DFT (r2SCAN) run on orthorhombic Sc3HoSe in Pbcm finished: heat of formation = -0.77 eV per atom